Calculated properties

Q: What does harmonic transition-state theory on optB88-vdW//rev-vdW-DF2 give for the reaction Ni(Me-amd)2* → Ni(CH3NC(CH3)NCH2)(Me-amd)* + H* on Al/Ni-terminated NiAl(110) precovered with 12.2 Al per nm² (1.64 nm² cell, Me-amd: N,N'-dimethylacetamidinate) (remark: the same calculation in rev-vdW-DF2 missed its lab check on clean surfaces' barriers; the surface itself rearranges; an adsorbed state may be short-lived; may be too fast, as any rise to the separated fragments isn't counted)?
A: The lg(k_fwd/s⁻¹) at 200 °C is -3.9, the lg(k_fwd/s⁻¹) at 300 °C is -0.9 and the lg(k_fwd/s⁻¹) at 400 °C is 1.3.

Q: What does HSE06-D3(BJ)//r2SCAN+rVV10 give for the reaction N-H* + B(OiPr)3 → N-B(OiPr)2* + iPrOH (first ligand exchange) on β-Si₃N₄(0001) with respective NH₂ and NH surface densities of 6.0 and 6.0 nm⁻² (1.50 nm² cell)?
A: The calculated gap between the highest occupied and lowest unoccupied levels of the unreacted thin slab (surface states included) is 4.14 eV, the highest occupied level of the slab relative to the vacuum level before the reaction is -4.87 eV, the E_LUMO of the slab vs. vacuum (before the step) is -0.73 eV, the calculated HOMO–LUMO gap of the thin slab at the TS (including surface states) is 4.23 eV, the calculated energy gap of the reacted thin slab including surface states once any gaseous product has left is 4.12 eV and the energy of the slab's highest occupied state with respect to vacuum after reaction and desorption of any gaseous byproduct is -4.88 eV.

Q: What does r2SCAN give for an O atom (bonded to 4 Zn; 3.72 Å from the defect) at an O vacancy with one H 3.9 Å away (charge -1; as H on metal; the missing O was bonded to 1 Ga and 3 Zn; the metals nearest to the vacant site are Zn at 1.5 Å, Zn at 1.6 Å, Zn at 1.8 Å, Zn at 2.0 Å and Zn at 3.3 Å) in a-GaZnO (Ga:Zn = 1:2) (remark: not checked against measurements; a learned potential made the glass; metals trap two of the electrons, and in HSE06 such forms are almost never as stable as charge +1; without the cell's charged background, about 0.2 eV higher per unit of positive charge; with the core hole its sign may differ)?
A: The initial-state ΔBE(O 1s) vs. the O mean in the defect-free film is 0.13 eV and the O 1s binding energy shift in the initial-state approximation, relative to the same atom without the defect is -0.06 eV.

Q: What does a mean-field microkinetic model on rev-vdW-DF2 (worse than guessing on published processes) give for thermal ALD of Co on Co(0001) from CoCp2, then CH3OH (doses: 10 Pa for 2 s then 100 Pa for 10 s, with 5 s purges) (remark: this model missed its lab check; may miss an oxide, with no Hubbard U; the model has no sink for the precursor's carbon, so any that stays limits growth; saturation is unsure, as dense layers rebuild the surface; no growth of Co, with solid C favoured; that may be false, as this functional puts deposition too far uphill)?
A: The net growth per cycle (GPC) of Co at 100 °C is 0.00 atoms/nm², the net growth per cycle (GPC) of Co at 200 °C is 0.00 atoms/nm², the net growth per cycle (GPC) of Co at 300 °C is 0.00 atoms/nm² and the net growth per cycle (GPC) of Co at 400 °C is 0.00 atoms/nm².

Q: What does HSE06 give for Fe on the Y site in rhombohedral yttrium oxyfluoride (R-3m)?
A: The nearest-neighbour distance d_NN of Fe (neighbour: O), charge +3 is 1.61 angstrom, the Fe dopant offset from the lattice site at q = +3 is 0.72 angstrom, the nearest-neighbour distance d_NN of Fe (neighbour: O), charge +2 is 1.69 angstrom, the Fe dopant offset from the lattice site at q = +2 is 0.70 angstrom, the nearest-neighbour distance d_NN of Fe (neighbour: O), charge +1 is 1.78 angstrom and the Fe dopant offset from the lattice site at q = +1 is 0.63 angstrom.

Q: What does optB86b-vdW on r2SCAN geometries give for W on Ta's site in TaB2 (P6/mmm) (remark: not checked against measurements)?
A: The dissolution energy of W with elemental bulk W and Ta as reference states is 1.82 eV.

Task: estimate the DD-PBE0 on r2SCAN geometries result for an added Au atom in a-Al₂O₃ (charge +1, Fermi level at mid-gap, mean over cells' lowest sites) (remark: not checked against measurements; a learned potential made the glass).
Answer: insertion energy relative to an isolated Au atom -0.64 eV

Task: estimate the r2SCAN+rVV10 result for polar orthorhombic (Pca21) ZrO2 with La on 6.25% of the cation sites and compensating vacancies on 1.56% of the O sites ((111) film at +1% biaxial strain, one quasi-random Zr30La2O63 cell, lowest unconstrained path found for polarization reversal in 32 formula units) (remark: not checked against measurements).
Answer: energy barrier for polarization reversal 38.7 meV per formula unit

Q: What does r2SCAN with half a core hole give for an O atom (neighbours Ga at 1.94 Å (which has 4 O), Ga at 1.97 Å (5 O), In at 2.04 Å (4 O)) in a-InGaO (In:Ga = 1:1) (defect-free, quenched sample 7, 1 eV broadening, energy scale calibrated to ZnO's measured peak) (remark: not checked against measurements; a learned potential made the glass)?
A: The peak absorption cross section at the oxygen K edge (1st peak out of 3) is 0.54 Mb, the O K-edge XAS intensity at the top of peak 2 of 3 (as a cross section) is 0.99 Mb and the O K-edge absorption cross section at the 3rd of 3 peaks is 0.99 Mb.

Task: estimate the rev-vdW-DF2 result for the formation of 2 O* from surface-bound O₂ on the (111) facet of Ir with 1.2 Cp rings per nm² already adsorbed (1.61 nm² cell) (remark: this method missed its lab check on clean surfaces' barriers; any barrier to entering the layer is left out).
Answer: transition-state energy relative to the gas-phase reactant -1.51 eV

Q: What does HSE06 give for Au on Si's site in 3C-SiC (F-43m) (net spin 2 μB at charge +1 and 3 μB at charge 0) (remark: such energies were too low in their lab check)?
A: The vertical PL energy, conduction band electron captured by the defect at q = +1 is 1.45 eV, the vertical photoionization energy for electron emission from charge state 0 is 1.89 eV, the classical (Franck-Condon) emission energy for radiative hole capture at charge 0 is 0.34 eV and the vertical valence-band-to-defect transition energy, initial charge +1 is 0.78 eV.

Task: estimate the r2SCAN+rVV10 result for a Pca2_1 Hf₀.₅Zr₀.₅O₂ (001) slab in vacuum (6 cation layers) (polar axis c, Hf and Zr in alternate planes, 1×2 cell, with 2 × (OH⁻ added on the positive face and H⁺ added on the negative face), doped with 1 Ce for Hf per 53 Å² cell, dopants in the outermost cation layer at the polarization's negative face) (remark: not checked against measurements).
Answer: ⟨ECoN⟩ of Ce 5.6, mean Ce–ligand bond length 2.267 angstrom, avg. Ce partial charge (Bader) 2.37 e and mean change of the bond vectors well away from the dopants 0.01 angstrom

Task: estimate the r2SCAN+rVV10 result for a bilayer of MoSSe (Se-Mo-S from the bottom) on MoSSe (S-Mo-Se from the bottom) sliding from AbA BcB to AbA CaC stacking (under a vertical pressure of 4 GPa, sites lettered from the bottom, anions in capitals) (remark: this method missed its lab check).
Answer: shear domain-wall width w from the Frenkel-Kontorova (FK) model 2.66 nm

Q: What does LC-ωPBE-D3(BJ)/SMD//B3LYP-D4 give for the HF-aided breaking of the Si-F bond of Si(OH)F₂-F by H2O under aqueous conditions (3 further explicit waters, etchant at 1 mol/L, associative path) (remark: this method missed its lab check)?
A: The G(reactant complex) − G(separated reactants) at 25 °C is 23.4 kJ/mol and the relative Gibbs energy of TS1 (Si-O formation, 25 °C, separated reactants taken as zero) is 34.6 kJ/mol.

Task: estimate the ωB97M-V/C-PCM//B3LYP-D4 result for the cleavage of the Mo–O bond by HF in water for the MoO₂(OH)-OMoO₂OH cluster model of MoO₃ (no further explicit waters, etchant at 1 mol/L, a path on which the metal first binds the new group) (remark: this method missed its lab check; includes the metal's uptake of water; the metal may hold too few waters; forms with a further bridge, which can be much lower, were left out).
Answer: G(reactant complex) − G(separated reactants) at 25 °C 21.7 kJ/mol, activation free energy ΔG‡ from the isolated reactants to TS1 at 25 °C (H transfer with formation of the Mo-F bond) 37.9 kJ/mol, Gibbs energy with respect to the infinitely separated reactants of the intermediate with the bond intact and a new group other than water coordinated to the metal at 25 °C -23.0 kJ/mol, G(TS2) − G(separated reactants) for the Mo–O bond-breaking step at 25 °C 25.3 kJ/mol and Gibbs free energy of the product complex relative to the separated reactants at 25 °C 25.3 kJ/mol

Task: estimate the PBEsol ΔSCF on r2SCAN+rVV10 geometries result for an N atom (in a molecule with no bond to the surface; bonded to 2 C and Hf; accepting an H bond from O; one of 4 alike) of intact adsorbed Hf(NEtMe)4 on hydroxylated α-Al₂O₃(0001) surface with 15.3 bridging OH groups per nm² (coverage 0.73 per nm²) (remark: its lab check passed, but had no case like this).
Answer: N 1s binding energy (referenced to the vacuum level of the adsorbate-free surface, calibrated to one measured line) 402.39 eV